| compound | symmetry | case | method | remark | result |
|---|---|---|---|---|---|
| ordered Hf0.5Zr0.5Cl4 | P2, monoclinic | +0.75% isotropic strain within the (001) plane | r2SCAN+D3(BJ) | doubtful | conduction-band effective mass 7.22 m0 |
| HfS6SnTa | P3m1, trigonal | at p = 1 GPa | PBE+D3(BJ) | - | volume change -2.550 % |